1. LiAgTa2S6 (R3): r2SCAN (remark: doubtful) static dielectric constant 43.5
2. Cs2CaCd2Se4 (C2/m), under biaxial strain of -1% in the (010) plane: r2SCAN static dielectric constant 10.2
3. K3Sc3SeS2Te3 (Cm): PBEsol (remark: doubtful) static dielectric constant 16.5
4. Ga2AlNP2 (I-4m2): PBEsol (remark: doubtful) static dielectric constant 14.4
5. SrCaTi2N4 (P4mm): PBEsol (remark: doubtful) static dielectric constant 38.7
6. Cs6OS2 (P-3m1): r2SCAN static dielectric constant 20.9
7. NaBaLaBr6 (P3): PBEsol static dielectric constant 10.1
8. SbNbO4 (P21/c): PBEsol static dielectric constant 37.0